Calculated properties

formula & space group & case & theory & remark & result \\
\hline
MgY$_{3}$Zn$_{4}$ & R$\bar{3}$m & substitutional In on the Mg site, 1 in 4 & vdW-DF3-opt2 & - & density of states within about 0.4 eV of the Fermi level 0.624 states/eV per atom \\
Sr4Cu4SOSe2F4 & I4mm & - & HSE06 hybrid DFT & - & density 5.399 g/cm³; mean distance to the nearest neighbour 2.386 Å; lattice constant a 5.605 Å; lattice constant c 17.36 Å; mean distance from S to its 4 nearest neighbours 2.434 Å; mean distance from O to its 4 nearest neighbours 2.203 Å \\
Sr$_{2}$MnO$_{3}$Cl & P4/nmm & (100) facet, 9.6 Å film & HSE06 hybrid DFT & - & largest spin moment on one atom 3.503 μB \\
BaCrS$_{3}$ & P6$_{3}$/mmc & - & PBEsol+SOC & - & net moment 0.36 μB/atom \\
L12 VRh$_{3}$ & - & substitutional Ag on the Rh site, 1 in 24 & r2SCAN+SOC & - & substitution energy 1.60 eV \\
MgLaSi2 & I41/amd & (110) surface, 6.0 Å film & r2SCAN+SOC & doubtful: it includes the strain energy of another functional's geometry & surface energy 1.06 J/m2 \\
TaMo$_{15}$ & Pm$\bar{3}$m & neutral Ta antisite on the Mo site (site 1 of 4), 32-atom cell, Ta-rich & r2SCAN meta-GGA & - & defect formation energy -0.59 eV \\
Ti2Co4Al3 & P-3m1 & neutral Ti-on-Co antisite (8-fold site), 36-atom cell & DFT-LDA & - & density of states within about 0.4 eV of the Fermi level 0.923 states/eV per atom; net spin moment of the cell 0.041 μB; largest spin moment on one atom 0.012 μB \\
LaY$_{5}$Sb$_{4}$As$_{2}$ & P1 & - & MS-PBEl & - & density of states within about 0.4 eV of the Fermi level 0.146 states/eV per atom \\
YbPdZn & - & slab cut parallel to the (001) plane, about 8 Å thick & DFT (PBEsol) & doubtful & density of states within about 0.2 eV of the Fermi level 2.548 states/eV per atom \\
Ti$_{3}$VWC$_{5}$ & R3m & substitutional B on the C site (site 4 of 5), 1 in 20 & HSE06 hybrid DFT & - & substitution energy -0.61 eV \\
MgHfPtPd & F$\bar{4}$3m & - & r2SCAN meta-GGA & - & lattice constant a 6.472 Å \\
CaScZn$_{4}$ & F$\bar{4}$3m & substitutional Zr on the Sc site, 1 in 4 & vdW-DF & - & density of states within about 0.4 eV of the Fermi level 0.584 states/eV per atom \\
La$_{2}$BiSbO$_{8}$ & I$\bar{4}$ & - & r2SCAN meta-GGA & - & mean electron mass 0.65 m_e \\
HfTi4C5 & I4/m & (110) surface, 9.8 Å film & HSE06 hybrid DFT & doubtful: it includes the strain energy of another functional's geometry & surface energy 2.73 J/m2 \\
Sb$_{4}$SeTe$_{5}$ & Imm2 & (100) facet, 4.3 Å film & r2SCAN+D4 & doubtful: it includes the strain energy of another functional's geometry & surface energy 0.21 J/m2 \\